First-principles data

| Formula | Space group | System | Functional | Remark | Result |
|---|---|---|---|---|---|
| wurtzite Al0.67Sc0.33N with P on 2.08% of the anion sites | - | stress-free, one quasi-random Al32Sc16PN47 cell, single domain | DFT-HSE06 | not checked against measurements | elastic constant C11 309 GPa; elastic constant C12 149 GPa; elastic constant C13 128 GPa; elastic constant C33 212 GPa; elastic constant C44 102 GPa |
| hydroxylated m-HfO2(-111) (2.3 terminal and 2.3 bridging OH nm⁻²) after exchange of 3.1 OH nm⁻² for F | - | reaction OH(surface) + 1/2 F2(g) → F(surface) + 1/2 O2(g) + 1/2 H2(g), surface area of 1.31 nm² per cell | r2SCAN+rVV10 | not checked against measurements | mean reaction energy (from zero up to this coverage) -0.80 eV |
| O vacancy near the amorphous Al2O3/amorphous InGa3Zn2O8 interface | - | at a depth of 0.7 Å in amorphous Al2O3 from interface 1, 3-fold coordinated by Al | DFT-HSE06 | one site in one model | net spin moment (charge state +2) 0.00 μB; shortest distance across the vacancy, Al-Al (charge state +2) 3.04 Å |
| clean (111) facet of Pt | - | MoCl5 adsorbed on a full inhibitor layer of acetic acid (bound by AcOH → C2H3O2* + ½ H2; 7.2 per nm²), A = 1.67 nm² per cell | rev-vdW-DF2//r2SCAN+rVV10 | not checked against measurements; the adsorbed precursor is ionized, so this holds only at about one per cell | molecular adsorption energy (negative if bound) -1.17 eV |
| reaction cyclo[C(CH2CH3)(SiCl)CHCHCHCH]* → (EtCp)* + SiCl* on Ni/Si-terminated NiSi(010) (axes b < a < c) | - | - | rev-vdW-DF2 | - | C-Si distance in the transition state (breaking bond) 2.84 Å; magnitude of the transition state's imaginary frequency (rigid slab) 127 cm-1; net Bader charge on the adsorbate in the transition state -1.25 e; zero-point correction to the forward barrier -0.06 eV |
| reaction Mo(CH3C(CH2)(CH3)N)((CH3)3CN)* → Mo((CH3)3CN)* + CH3C(CH2)(CH3)N* on Mo/N-terminated β-Mo2N(001) | - | - | optB88-vdW//rev-vdW-DF2 | this method puts whole depositions too far uphill; the program warned about an electronic state | reaction energy (each species adsorbed separately) 1.19 eV |
| Ir | Fm-3m, cubic | free-standing wire, 1.23 nm across and running along [100],, 32 atoms in one repeat length | RPBE on rescaled r2SCAN geometries | not checked against measurements | excess energy over the bulk crystal (0 K) 0.842 eV/atom; excess energy per nominal surface area (0 K) 2.85 J/m² |
| amorphous In-Ga-Zn oxide (In:Ga:Zn = 2:2:1) | - | Ga atom (bonded to 4 O at 1.84 to 1.89 Å) (the higher in coupling of 2 such), defect-free, quenched sample 4 | DFT-r2SCAN | such values missed their lab check; a learned potential made the glass | quadrupole coupling C_Q of ⁷¹Ga 11.7 MHz; field-gradient asymmetry η 0.39 |
| gas-phase reaction Hf(MeCp)2(CH3)2 + Si(OH)2(OSiH3)2 → Hf(OSi(OH)(OSiH3)2)(MeCp)(CH3)2 + MeCpH | - | second reactant: a molecular model of a geminal silanol; surface modeled: silica; MeCpH: 1-methylcyclopentadiene | transition-state theory with Eckart tunneling on PBE0-D3(BJ)//ωB97X-D3(BJ) | not checked against measurements; part of the path wasn't followed, so the barrier may be higher | log10 of the rate constant in cm³ molecule⁻¹ s⁻¹ (100 °C, high-pressure limit) -22.5; log10 of the rate constant in cm³ molecule⁻¹ s⁻¹ (200 °C, high-pressure limit) -21.5; log10 of the rate constant in cm³ molecule⁻¹ s⁻¹ (300 °C, high-pressure limit) -20.8; log10 of the rate constant in cm³ molecule⁻¹ s⁻¹ (400 °C, high-pressure limit) -20.3 |
| NiLaSi | I41md, tetragonal | structure optimized with r2SCAN | DFT-r2SCAN | - | product ρλ of resistivity and mean free path (constant mean free path, along a) 17.3 ×10⁻¹⁶ Ω m²; product ρλ of resistivity and mean free path (constant mean free path, along c) 33.3 ×10⁻¹⁶ Ω m²; product ρλ of resistivity and mean free path (constant mean free path, from the conductivity's mean over directions) 20.6 ×10⁻¹⁶ Ω m² |
| shorted metal-ferroelectric-metal structure of Pca2_1 Hf0.5Zr0.5O2(001) with W(110) as top and bottom electrodes | - | 8 cation planes thick, ordered alloy, bcc W strained to fit the film, abrupt single-domain model, polarization counted from cubic fluorite, with 1/2 O added for each outermost cation at its top interface, polarized away from the top interface, planes counted from the interface that the polarization points away from | r2SCAN+rVV10 | not checked against measurements | mean cation Bader charge in cation plane 7 2.66 e; mean cation Bader charge in cation plane 8 2.28 e |
| clean (0001) facet of Ru | - | (2,4-dimethylpentadienyl)(ethylcyclopentadienyl)ruthenium adsorbed on a full inhibitor layer of pyridine (bound by pyridine → pyridine*; 2.5 per nm²), A = 1.57 nm² per cell | r2SCAN+rVV10 | - | shortest distance from the molecule's H to an inhibitor's N 2.41 Å; height of the precursor's Ru above the undisturbed layer's top heavy atom 4.1 Å; net Bader charge of the adsorbed molecule 0.00 e |
| gas-phase dissociative ionization e⁻ + BuPO3H2 → CH3CH2CH2CH2PO2OH⁺ (rearranged) + H + 2 e⁻ | - | parent molecule: butylphosphonic acid | r2SCAN-D4//ωB97X-D3(BJ) | not checked against measurements | thermochemical threshold energy at 0 K 12.10 eV |
| reaction RhCp(CO)2* → Rh(CO)2* + (Cp)* on Rh(111) precovered with 10.2 O per nm² | - | in-plane cell area 1.57 nm² | RPBE//rev-vdW-DF2 | the barrier may be far too high, as the path may not begin at the reactant's lowest pose; DFT didn't follow the whole path; the clean surface's value is doubtful; it binds differently on the clean surface | energy of the transition state less that on the clean surface, both relative to the gas 4.18 eV |
| AlPd | P213, cubic | Al antisite on the Pd site | PBEsol + dilute-defect thermodynamics | not checked against measurements | effective formation energy at low temperature (stoichiometric crystal) 1.60 eV |
| low-density amorphous InGaZnO4 (4.75 g/cm³) | - | In atom (bonded to 6 O; 2.72 Å from the defect) at interstitial H (charge +1; as a hydroxyl; nearest metals Ga at 2.3 Å, Ga at 2.6 Å, In at 2.7 Å, Ga at 2.9 Å and Ga at 3.1 Å) | DFT-r2SCAN | such values missed their lab check, which had only other elements; a learned potential made the glass; includes a lasting rearrangement of the glass | quadrupole coupling C_Q of ¹¹⁵In -66 MHz; field-gradient asymmetry η 0.83 |
| gas-phase DEA reaction SiH2Br2 + e⁻ → SiHBr2 + H⁻ | - | - | B2GP-PLYP-D3(BJ)//ωB97X-D3(BJ) | not checked against measurements | thermochemical threshold energy at 0 K 3.19 eV |
| M-phase (P21/c) Hf0.5Zr0.5O2 (100) film with 6 layers of metal ions and vacuum on both sides | - | layered Hf/Zr ordering, 2 adsorbed NH3 per face, 27 Å² surface cell | r2SCAN+rVV10 | the same calculation in HSE06 missed its lab check; sensitive to the arrangement of H; the k-mesh can miss a band edge | ionisation energy (from the bulk band edge, mean of both faces) 4.46 eV |
| the reaction TiI* → Ti* + I* on Si-terminated C54-TiSi2(111) | - | - | rev-vdW-DF2 | this method puts whole depositions too far uphill | reaction energy (each species adsorbed separately) 0.85 eV |
| Si(nPr)Cl3 adsorbed on TiN(111), with a full layer of O in the places of the next N, and H on one O in three | - | coverage 1.08 × 10¹⁴ cm⁻², molecular state | rev-vdW-DF2 | not checked against measurements; an idealized termination | adsorption energy (negative if bound) -0.68 eV |
| zinc-blende GaAs | F-43m, cubic | P interstitial, in the lowest-lying minimum on its diffusion path | DFT-HSE06 | the same calculation in r2SCAN missed its lab check | relaxation volume (charge -1, Fermi level at the valence band top) 23.9 Å³; relaxation volume (charge -1, Fermi level at the conduction band bottom) 5.2 Å³ |
| otherwise H-terminated Si(001)-(2×1) with a top layer of Ge | - | reaction SiH2* → Si* + H2(g) (elimination from an adsorbed fragment; the group's H leaves with one of its own H atoms) bridging neighbouring atoms of two dimers in one row (Ge and Ge), A = 2.36 nm² per surface cell | r2SCAN+rVV10 | - | H-H distance at the transition state (a bond that the reaction forms) 1.08 Å; Si-H distance at the transition state (a bond that the reaction breaks, shorter of two) 1.59 Å; Si-H distance at the transition state (a bond that the reaction breaks, longer of two) 1.64 Å; lower bound on the transition state's imaginary frequency 995 cm-1 |
| OH-terminated α-cristobalite SiO2(101) bearing 4.9 single Si–OH groups per square nanometer | - | O atom (in C2H6AlO; bonded to H and Al; accepting an H bond from O) of the adsorbed product of the step O-AlEt2* + H2O → O-AlEt(OH)* + C2H6 (earlier: AlEt3 monomer binds at O-H and loses Et as C2H6), coverage = 0.61/nm2 | r2SCAN+rVV10 | the product may have lower forms | bond length O-H 0.96 Å; bond length O-Al 1.74 Å; hydrogen-bond length from H to its acceptor (accepted from O) 1.64 Å; height above the adsorbate-free surface's top heavy atom 1.2 Å |
| cubic AlAs | - | C incorporated on the Al sublattice, neutral charge state, 1 unpaired electron, defect concentration 1 × 10²⁰ cm⁻³, T = 300 K, RTA | PBEsol (partly with r2SCAN force constants) + T-matrix and Boltzmann transport | the same calculation in r2SCAN missed its lab check; leaves out scattering by the defect's spin or reorientation; the change in the bonds probably reaches beyond the atoms calculated; from a small supercell, whose images affect the defect strongly | phonon frequency (below which 50% of the heat is carried) 1.6 THz; phonon mean free path (below which 50% of the heat is carried) 420 nm |